Computed values

Na2CaSnSTe3 (Cm), +3% biaxial strain in the (100) plane, other dimensions held
functional: DFT (r2SCAN)
strain energy per atom: 9.703 meV/atom
average in-plane stress (tensile positive): 1.320 GPa

CsZnBiF6 (P312), -1.5% biaxial strain in the (10-10) plane, other dimensions held
functional: DFT (PBEsol)
strain energy per atom: 1.653 meV/atom
average in-plane stress (tensile positive): -0.882 GPa

RbCaSbI6 (P312), +1.5% biaxial strain in the (0001) plane
functional: DFT (r2SCAN)
strain energy per atom: 1.321 meV/atom
average in-plane stress (tensile positive): 0.300 GPa

CaVZnF6 (P312), +3.6% biaxial strain in the (0001) plane, other dimensions held
functional: MACE-MPA-0 (machine-learned potential)
strain energy per atom: 19.84 meV/atom
average in-plane stress (tensile positive): 6.004 GPa

α-tungsten diphosphide, -1.5% uniaxial strain along [100]
functional: PET-MAD-S 1.6 (machine-learned potential)
strain energy per atom: 3.019 meV/atom
axial stress under uniaxial loading (tensile positive): -4.384 GPa

MgZnS2 (P3m1), -1.2% biaxial strain in the (0001) plane
functional: PET-OMat-S+D3(BJ) (machine-learned potential)
strain energy per atom: 2.337 meV/atom
average in-plane stress (tensile positive): -1.516 GPa

Cd3Zn2STe4 (Cm), -2.4% biaxial strain in the (010) plane
functional: DFT (PBEsol)
strain energy per atom: 8.752 meV/atom
average in-plane stress (tensile positive): -1.982 GPa

AlB7N8 (P3m1), +1% biaxial strain in the (0001) plane
functional: DFT (PBEsol)
strain energy per atom: 3.367 meV/atom
average in-plane stress (tensile positive): 8.690 GPa

ordered Mg0.5Zn0.5Se (R-3m), -3.6% biaxial strain in the (10-10) plane, other dimensions held
functional: DFT (LDA)
strain energy per atom: 31.89 meV/atom
average in-plane stress (tensile positive): -8.132 GPa

ordered Ga0.5Al0.5N (P3m1), -1.2% biaxial strain in the (10-10) plane
functional: DFT (PBEsol)
strain energy per atom: 4.259 meV/atom
average in-plane stress (tensile positive): -4.861 GPa

CdHgSTe (Pmm2), +1.6% biaxial strain in the (001) plane
functional: DFT (PBEsol)
strain energy per atom: 1.920 meV/atom
average in-plane stress (tensile positive): 0.649 GPa

Cu2GeS2Se (Imm2), +1% biaxial strain in the (001) plane
functional: HISS
strain energy per atom: 1.181 meV/atom
average in-plane stress (tensile positive): 0.967 GPa

CsLi2BiBr6 (R-3), +1% biaxial strain in the (10-10) plane, other dimensions held
functional: SevenNet-0 (machine-learned potential)
strain energy per atom: 0.527 meV/atom
average in-plane stress (tensile positive): 0.214 GPa

In3Al2P2As3 (R3m), -1% biaxial strain in the (0001) plane
functional: DFT (r2SCAN)
strain energy per atom: 2.328 meV/atom
average in-plane stress (tensile positive): -1.507 GPa

ScSbNi2O6 (R3), -0.5% biaxial strain in the (11-20) plane
functional: SevenNet-l3i5 (machine-learned potential)
remark: not the ground state
strain energy per atom: 0.460 meV/atom
average in-plane stress (tensile positive): -1.322 GPa

InBSb2 (P-4m2), +2% uniaxial strain along [100]
functional: PET-OMat-S (machine-learned potential)
strain energy per atom: 1.814 meV/atom
axial stress under uniaxial loading (tensile positive): 1.169 GPa